* α-Al$_2$O$_3$ (R$\bar{3}$c), chlorine–yttrium complex ($\mathrm{Cl_{O}}$–$\mathrm{Y_{Al}}$), charge 0, spin 1/2, about C1 symmetry, nucleus: O with 4 Al at 1.86 to 1.99 Å, 3.13 Å from the atom with the most spin: DD-PBE0 on HSE06 geometries (remark: this charge is never the stable one) isotropic ¹⁷O hyperfine coupling a -42.8 MHz, axial ¹⁷O hyperfine coupling b (A∥ = a + 2b) -2.36 MHz, quadrupole coupling eQVzz/h of ¹⁷O 2.16 MHz, net spin on the atom (in its Voronoi cell) 0.041 electrons
* monoclinic HfO2 (P21/c), In on Hf's site next to Sc on Hf's site, charge -1, spin 1/2, about C1 symmetry, nucleus: O with 2 Hf at 2.05 to 2.07 Å and 1 Sc at 2.15 Å, 2.4 Å from the atom with the most spin: PBEsol on HSE06 geometries (remark: a lower, rearranged state exists) isotropic ¹⁷O hyperfine coupling a -27.9 MHz, axial ¹⁷O hyperfine coupling b (A∥ = a + 2b) -38.5 MHz, quadrupole coupling eQVzz/h of ¹⁷O -3.94 MHz, net spin on the atom (in its Voronoi cell) 0.250 electrons